First-principles data

With r²SCAN+rVV10, we obtain for the reaction Ru(tmm)(CO)3 → Ru(tmm)(CO)2* + CO (Ru(tmm)(CO)3 = tricarbonyl(trimethylenemethane)ruthenium) on AlN(0001) with 0.75 ML NH2 + 0.25 ML NH3 on the surface Al atoms (simulation cell cross-section 1.00 nm²) (remark: the polar slab has an unscreened field) an interatomic distance across the newly formed Ru–N bond in the relaxed product of 2.45 Å.